DFT results

hexagonal CsY2TlSe4 in P-6m2 by SevenNet-l3i5 (machine-learned potential) -> volume 31.4 Å³ per atom
monoclinic ordered Cd0.8Zn0.2Se0.8Te0.2 in C2 by r²SCAN -> volume 28.7 Å³ per atom